Computed values

Within r2SCAN+rVV10 with HSE06 band edges, an InGaN2 (100) [wurtzite (11-20)]/calcium metaniobate (100) heterostructure is found to have a valence band discontinuity ΔE_v (positive if higher in InGaN2) of 2.16 eV and a conduction band discontinuity ΔE_c (positive if higher in InGaN2) of -1.53 eV.
Within r2SCAN+rVV10 with HSE06 band edges, a RbHgF3 (100)/CsCuO (100) heterostructure is found to have a valence band discontinuity ΔE_v (positive if higher in RbHgF3) of -1.93 eV and a conduction band discontinuity ΔE_c (positive if higher in RbHgF3) of -1.90 eV.
a zinc diselenide (110)/copper indium diselenide (101) heterostructure was studied in r2SCAN+rVV10 with HSE06 band edges, where its valence band discontinuity ΔE_v (positive if higher in ZnSe2) equals 0.261 eV and its conduction band discontinuity ΔE_c (positive if higher in ZnSe2) equals 1.17 eV.
Within r2SCAN+rVV10 with HSE06 band edges, a palladium sulfide (001)/magnesium tantalate (100) heterostructure is found to have a valence band discontinuity ΔE_v (positive if higher in PdS) of 3.43 eV and a conduction band discontinuity ΔE_c (positive if higher in PdS) of -0.132 eV.
a molybdenum trioxide (100)/tetragonal barium titanate (110) heterostructure was studied in r2SCAN+rVV10 with HSE06 band edges, where its valence band discontinuity ΔE_v (positive if higher in MoO3) equals -2.35 eV and its conduction band discontinuity ΔE_c (positive if higher in MoO3) equals -2.43 eV.
P42/ncm AuBr(001) on P63/mmc WSe2(0001) was studied in r2SCAN+rVV10 with HSE06 band edges, where its valence band discontinuity ΔE_v (positive if higher in AuBr) equals -0.741 eV and its conduction band discontinuity ΔE_c (positive if higher in AuBr) equals 0.347 eV.
a TcP3 (100)/monoclinic HZO (001) [ferroelectric hafnia (100)] heterostructure was studied in r2SCAN+rVV10 with HSE06 band edges, where its valence band discontinuity ΔE_v (positive if higher in TcP3) equals 3.86 eV and its conduction band discontinuity ΔE_c (positive if higher in TcP3) equals -0.905 eV.
P-3m1 HfSe2(0001) on R-3m GeSb2Te4(0001) was studied in r2SCAN+rVV10 with HSE06 band edges, where its valence band discontinuity ΔE_v (positive if higher in HfSe2) equals -0.752 eV and its conduction band discontinuity ΔE_c (positive if higher in HfSe2) equals 0.0198 eV.
Within r2SCAN+rVV10 with HSE06 band edges, an aluminum arsenide (110)/monoclinic alumina (100) heterostructure, fit 2 is found to have a valence band discontinuity ΔE_v (positive if higher in AlAs) of 3.37 eV and a conduction band discontinuity ΔE_c (positive if higher in AlAs) of -1.29 eV.
a KAgO (101)/tungsten diselenide (0001) heterostructure was studied in r2SCAN+rVV10 with HSE06 band edges, where its valence band discontinuity ΔE_v (positive if higher in KAgO) equals 0.333 eV and its conduction band discontinuity ΔE_c (positive if higher in KAgO) equals 1.88 eV.
Within r2SCAN+rVV10 with HSE06 band edges, a hexagonal cadmium sulfide (11-20)/magnesium bismuthate (100) heterostructure is found to have a valence band discontinuity ΔE_v (positive if higher in CdS) of 0.936 eV and a conduction band discontinuity ΔE_c (positive if higher in CdS) of 2.06 eV.
Within r2SCAN+rVV10 with HSE06 band edges, a trigonal germanium dioxide (10-11)/germanium selenide (100) heterostructure is found to have a valence band discontinuity ΔE_v (positive if higher in GeO2) of -3.39 eV and a conduction band discontinuity ΔE_c (positive if higher in GeO2) of 0.711 eV.
R-3c LaAlO3(0001) on P63mc BeO(0001)B, fit 2 was studied in r2SCAN+rVV10 with HSE06 band edges, where its valence band discontinuity ΔE_v (positive if higher in LaAlO3) equals -0.0872 eV and its conduction band discontinuity ΔE_c (positive if higher in LaAlO3) equals -4.44 eV.
Within r2SCAN+rVV10 with HSE06 band edges, a CaGa4O7 (100)/monoclinic gallium oxide (100) heterostructure is found to have a valence band discontinuity ΔE_v (positive if higher in CaGa4O7) of 0.623 eV and a conduction band discontinuity ΔE_c (positive if higher in CaGa4O7) of 0.940 eV.
a hexagonal silicon nitride (10-10)/BST50 (100) [perovskite (110)] heterostructure was studied in r2SCAN+rVV10 with HSE06 band edges, where its valence band discontinuity ΔE_v (positive if higher in Si3N4) equals 1.29 eV and its conduction band discontinuity ΔE_c (positive if higher in Si3N4) equals 3.78 eV.
Within r2SCAN+rVV10 with HSE06 band edges, R3m InSe(0001) on Fm-3m Mg2Sn(111) is found to have a valence band discontinuity ΔE_v (positive if higher in InSe) of -1.56 eV and a conduction band discontinuity ΔE_c (positive if higher in InSe) of -0.480 eV.
Within r2SCAN+rVV10 with HSE06 band edges, a lanthanum tantalate (001)/AlGaN2 (100) [wurtzite (11-20)] heterostructure is found to have a valence band discontinuity ΔE_v (positive if higher in LaTaO4) of -1.08 eV and a conduction band discontinuity ΔE_c (positive if higher in LaTaO4) of -0.470 eV.
a zinc gallate (100)/Sr3As4 (110) heterostructure was studied in r2SCAN+rVV10 with HSE06 band edges, where its valence band discontinuity ΔE_v (positive if higher in ZnGa2O4) equals -3.60 eV and its conduction band discontinuity ΔE_c (positive if higher in ZnGa2O4) equals -0.317 eV.
Within r2SCAN+rVV10 with HSE06 band edges, a cubic strontium zirconate (100)/rubidium manganese fluoride (100) heterostructure is found to have a valence band discontinuity ΔE_v (positive if higher in SrZrO3) of 0.158 eV and a conduction band discontinuity ΔE_c (positive if higher in SrZrO3) of -0.479 eV.
Within r2SCAN+rVV10 with HSE06 band edges, P4/nmm LaOBr(001) on P63/mmc MoTe2(0001) is found to have a valence band discontinuity ΔE_v (positive if higher in LaOBr) of -2.72 eV and a conduction band discontinuity ΔE_c (positive if higher in LaOBr) of 1.10 eV.
Within r2SCAN+rVV10 with HSE06 band edges, a zinc selenide (111)A/La3TaO7 (110) heterostructure is found to have a valence band discontinuity ΔE_v (positive if higher in ZnSe) of 1.59 eV and a conduction band discontinuity ΔE_c (positive if higher in ZnSe) of -0.994 eV.
a platinum diarsenide (100)/LaAsTe (101) heterostructure was studied in r2SCAN+rVV10 with HSE06 band edges, where its valence band discontinuity ΔE_v (positive if higher in PtAs2) equals -0.165 eV and its conduction band discontinuity ΔE_c (positive if higher in PtAs2) equals 0.0950 eV.
a strontium cyanamide (01-12)/copper gallium sulfide (101) heterostructure was studied in r2SCAN+rVV10 with HSE06 band edges, where its valence band discontinuity ΔE_v (positive if higher in SrCN2) equals -0.270 eV and its conduction band discontinuity ΔE_c (positive if higher in SrCN2) equals 1.95 eV.
Within r2SCAN+rVV10 with HSE06 band edges, a protactinium pentachloride (110)/silicon (111) heterostructure is found to have a valence band discontinuity ΔE_v (positive if higher in PaCl5) of -2.32 eV and a conduction band discontinuity ΔE_c (positive if higher in PaCl5) of 0.0685 eV.